Computed values

monoclinic FeOF (iron oxyfluoride) (P2₁/c) | r²SCAN | mean spins with what they induce (Fe): 4.66 μB